{"compound": "CsUAuTe₃ (cesium uranium gold telluride)", "space_group": "Cmcm", "system": "ε_biax = +1.2% in the (010) plane", "method": "PBEsol+SOC", "density of electronic states g(E) within roughly 0.4 eV on either side of the Fermi level [states/eV per atom]": 0.939, "largest local spin magnetic moment μ_spin [μB]": 1.752, "maximum on-site orbital magnetic moment (absolute value) [μB]": 2.769}